{"compound": "CrScB4", "space_group": "Cmmm, orthorhombic", "method": "DFT (PBE)", "shear modulus [GPa]": 205, "Young's modulus [GPa]": 470}
{"compound": "PoSeS", "space_group": "P3m1, trigonal", "system": "gap: HSE06, wavelength: 589, thickness: 500", "method": "r2SCAN+rVV10 with independent particles and HSE06's gap, where absorption reaches 1 per μm", "remark": "by direct transitions alone, 0.44 eV above the indirect gap", "photon energy at which absorption reaches 1 per μm [eV]": 1.48}
{"compound": "K2HfCl6", "space_group": "Fm-3m", "method": "r2SCAN+rVV10", "energy of formation [eV/atom]": -2.31, "observed": "formation enthalpy = -1957 kJ/mol (298 K)"}
{"compound": "CdMgK2Br6", "space_group": "P2_1/m, monoclinic", "method": "DD-RSH-CAM with spin-orbit coupling", "calculated excess of the least direct gap over the band gap by DD-RSH-CAM [eV]": 0.00}
{"compound": "Pa3Fe4RbO12", "space_group": "Amm2, orthorhombic", "method": "r2SCAN+U", "energy of formation [eV/atom]": -2.77}
{"compound": "Sb2Te2Se", "space_group": "P-3m1, trigonal", "method": "r2SCAN+D4", "energy of formation [eV/atom]": -0.19}
{"compound": "BaCoMnS4", "space_group": "I-4", "method": "r2SCAN meta-GGA", "net moment [μB/atom]": 0.00}
{"compound": "VCuRb2S4", "space_group": "Fddd, orthorhombic", "method": "DFT (PBE)", "energy of formation [eV/atom]": -1.04}
{"compound": "TcMnBa2O6", "space_group": "R-3m, rhombohedral", "method": "r2SCAN+U", "largest atomic moment [μB]": 2.54, "magnetisation [T]": 0.00}
{"compound": "bismuth manganite", "space_group": "R3c, rhombohedral", "method": "r2SCAN meta-GGA", "volume [Å³/atom]": 12.3}
{"compound": "Heusler FeRu2Si", "method": "DFT (PBE)", "density [g/cm³]": 9.23, "energy above competing phases [meV/atom]": -29, "cohesive energy [eV/atom]": 6.09, "states at Fermi level [per eV per atom]": 0.68}
{"compound": "potassium metatitanate", "space_group": "Cmcm, orthorhombic", "method": "G₀W₀@r2SCAN", "least direct gap by G0W0 from r2SCAN [eV]": 6.17, "excess of the least direct gap over the band gap by G0W0 from r2SCAN [eV]": 0.00}
{"compound": "half-Heusler PbPtHf", "space_group": "F-43m, cubic", "method": "r2SCAN+rVV10", "net moment [μB/atom]": 0.00}
{"compound": "TiCl3", "space_group": "P-1", "method": "rev-vdW-DF2", "remark": "the magnetic order is undecided", "largest atomic moment [μB]": 0.72, "magnetisation [T]": 0.00, "lead of parallel spins over the best other order [meV per magnetic atom]": 0.0}
{"compound": "LiCoFeF6", "space_group": "P321", "method": "r2SCAN+U", "calculated band gap [eV]": 2.35}
{"compound": "Co3W4N8", "space_group": "P63/mmc", "method": "r2SCAN meta-GGA", "net moment [μB/atom]": 0.00}